r2SCAN+rVV10 with HSE06 band edges predicts that a Cr interstitial in 2H-tungsten(IV) sulfide (remark: a lower state may be missing; a further charge may be stable) has a lowest stable charge of 0.00 e.
DD-RSH-CAM gives a Ge atom occupying an Al lattice site in aluminium arsenide (remark: a lower state may be missing; a charge may not be stable; a further charge may be stable; this method missed its lab check) a lowest stable charge of -1 e.
r2SCAN+rVV10 with HSE06 band edges predicts that a Ti interstitial in tetragonal tin(II) oxide (remark: a lower state may be missing; a further charge may be stable; this method missed its lab check) has a lowest stable charge of 0.00 e.
DD-RSH-CAM gives a W interstitial in calcium difluoride [Fm-3m] (remark: a lower state may be missing; a further charge may be stable; this method missed its lab check) a lowest stable charge of 0.00 e.
r2SCAN+rVV10 with HSE06 band edges gives a La atom occupying a W lattice site in 2H-tungsten(IV) selenide (remark: a charge may not be stable; this method missed its lab check) a lowest stable charge of -3 e.
DD-RSH-CAM gives interstitial Zn in Si2ON2 [Cmc21] (remark: a lower state may be missing; a charge may not be stable; a further charge may be stable; the carriers may be the host's own; this method missed its lab check) a lowest stable charge of -4 e.
r2SCAN with HSE06 band edges predicts that a Cu atom occupying a Ge lattice site in GeSi3 [P-4m2] (ordered alloy) (remark: a charge may not be stable; this method missed its lab check) has a lowest stable charge of -2 e.
HSE06 predicts that a Ta interstitial in molybdenite (molybdenum(IV) sulfide) [P63/mmc] (remark: a lower state may be missing; a further charge may be stable; this method missed its lab check) has a lowest stable charge of -1 e.
DD-RSH-CAM predicts that interstitial Mg in ZnTe [F-43m] (remark: a lower state may be missing; the guest may have taken a host atom's site; a further charge may be stable; this method missed its lab check) has a lowest stable charge of 0.00 e.
DD-RSH-CAM gives a Pd interstitial in monoclinic zirconium oxide (remark: a lower state may be missing; a further charge may be stable; this method missed its lab check) a lowest stable charge of 0.00 e.
HSE06 predicts that a Ba atom occupying a Mg lattice site in normal spinel magnesium aluminium oxide has a lowest stable charge of 0.00 e.
r2SCAN with HSE06 band edges predicts that Ce on Hf's site in HfO2 [Pca21] (remark: the carriers may be the host's own; a charge may not be stable; a further charge may be stable; not checked against measurements) has a lowest stable charge of -2 e.
HSE06 predicts that an Ag interstitial in bixbyite yttrium(III) oxide (remark: a lower state may be missing; the guest may have taken a host atom's site; the carriers may be the host's own; a further charge may be stable; this method missed its lab check) has a lowest stable charge of -1 e.
HSE06 gives a Fe interstitial in α-trisilicon tetranitride [P31c] (remark: a lower state may be missing; a charge may not be stable; a further charge may be stable; the carriers may be the host's own; this method missed its lab check) a lowest stable charge of -4 e.
r2SCAN with HSE06 band edges gives interstitial W in wurtzite InN [P63mc] (remark: a lower state may be missing; a further charge may be stable; this method missed its lab check) a lowest stable charge of 0.00 e.
HSE06 gives a P atom occupying an In lattice site in indium monoantimonide (remark: a further charge may be stable; this method missed its lab check) a lowest stable charge of 0.00 e.
DD-RSH-CAM predicts that a Nb atom occupying an Al lattice site in aluminium nitride (remark: a charge may not be stable) has a lowest stable charge of -2 e.
HSE06 gives interstitial Ta in BN [F-43m] (remark: a lower state may be missing; a further charge may be stable; this method missed its lab check) a lowest stable charge of -1 e.
HSE06 predicts that a B atom occupying an O lattice site in cubic dysprosium(III) oxide (remark: a charge may not be stable; a further charge may be stable) has a lowest stable charge of -3 e.
HSE06 predicts that Fe on Ga's site in beta-Ga2O3 [C2/m] (on the 4i site with 6 O neighbours at a mean 2.00 Å) (remark: a further charge may be stable; this method missed its lab check) has a lowest stable charge of -1 e.
HSE06 predicts that a W interstitial in hafnium zirconate [Cmmm] (remark: a lower state may be missing; the carriers may be the host's own; a charge may not be stable; this method missed its lab check) has a lowest stable charge of -4 e.
HSE06 predicts that a Zr atom occupying an Al lattice site in sapphire (aluminium oxide) (remark: a charge may not be stable; this method missed its lab check) has a lowest stable charge of -2 e.
HSE06 predicts that a Hf atom occupying an Al lattice site in GaAl7N8 [Cm] (chemically ordered alloy, 4b site, 4 N neighbors, mean bond length 1.89 Å) (remark: a charge may not be stable; a lower state may be missing; a further charge may be stable; this method missed its lab check) has a lowest stable charge of -2 e.
DD-RSH-CAM predicts that a Sn atom occupying a Nb lattice site in B-niobia (remark: this method missed its lab check) has a lowest stable charge of -1 e.
r2SCAN with HSE06 band edges gives a Ca atom occupying a C lattice site in 4H-carborundum (Wyckoff 2b site, 4-fold coordinated by Si, mean neighbour distance 1.88 Å) (remark: a further charge may be stable; a charge may not be stable) a lowest stable charge of -2 e.
r2SCAN with HSE06 band edges predicts that a La atom occupying an Al lattice site in ScAl7N8 [Cm] (ordered compound, not a random alloy, Wyckoff site 2a, 4 × N at d_avg = 1.91 Å) (remark: a charge may not be stable) has a lowest stable charge of -1 e.
HSE06 gives a Re atom occupying a Ta lattice site in B-tantalum(V) oxide [C2/c] (remark: a charge may not be stable) a lowest stable charge of -3 e.
HSE06 gives a Si atom occupying a Ti lattice site in tetragonal barium titanium oxide (remark: the perfect host is probably unstable at 0 K) a lowest stable charge of 0.00 e.
HSE06 predicts that an Ag atom occupying a Ge lattice site in zinc-blende GeSi (remark: a charge may not be stable) has a lowest stable charge of -2 e.
HSE06 gives In on Mo's site in 2H-MoTe2 [P63/mmc] (remark: a charge may not be stable; not checked against measurements) a lowest stable charge of -2 e.
DD-RSH-CAM gives a B atom occupying an As lattice site in indium monoarsenide (remark: a further charge may be stable; a charge may not be stable; this method missed its lab check) a lowest stable charge of -2 e.
r2SCAN+rVV10 with HSE06 band edges predicts that Hf on Mo's site in 2H-MoSe2 [P63/mmc] has a lowest stable charge of -2 e.